Calculations on TaMnS4 in #10 with r2SCAN+rVV10 yield a C44 of 6.6 GPa, a C55 of 6.5 GPa, a C66 of 37.8 GPa, a C15 of 1.4 GPa, a C25 of -0.1 GPa and a C35 of 0.2 GPa.
With r²SCAN, we obtain for IrRhY2Si4 in #38 a C44 of 57.0 GPa, a C55 of 45.6 GPa and a C66 of 32.6 GPa.
With r²SCAN, we obtain for CuZr2 in #12 a C44 of 46.7 GPa, a C55 of 54.8 GPa, a C66 of 13.4 GPa, a C15 of -5.0 GPa, a C25 of -4.7 GPa and a C35 of 17.6 GPa.
Calculations on ordered Hf0.5Ti0.5S3 in #6 with r2SCAN+rVV10 yield a C46 of 0.9 GPa.